Simulation summary

- KCaCl3F18 [P3]: r²SCAN net magnetic moment μ 0.00 μB/atom
- Sr$_{27}$Se$_{20}$S$_6$ [R$\bar{3}$m, no. 166]: r2SCANh net magnetic moment μ 0.00 μB/atom
- YSr$_2$F$_7$ [P2$_1$/c, no. 14]: r²SCAN net magnetic moment μ 0.00 μB/atom
- NbAl$_2$MnLi$_3$O$_7$ [Pca2$_1$, no. 29]: r2SCAN+U net magnetic moment μ 0.00 μB/atom